Calculated properties

Formula; Symmetry; Case; Theory; Volume per atom [Å³ per atom]
Hf4PbC2Se; P-6m2; -; PET-OMat-S (machine-learned potential); 17.1
Lu2Mo2C3; #12; +0.75% biaxial strain in the (001) plane; PET-OMat-S (machine-learned potential); 14.3
NiPt; P2/m; -; MACE-MPA-0 (machine-learned potential); 13.5
Hf2Zr3N4; #164; at 3 GPa; PBEsol; 12.7
Ge6Se5Te; #12; at 8 GPa; MS2; 20.2
LaAuAl; #12; -; r2SCAN; 25.4
LaPdO4; #2; -; PBEsol; 13.8
Ti2Ir5Mn; #38; -; PET-OMat-S (machine-learned potential); 14.5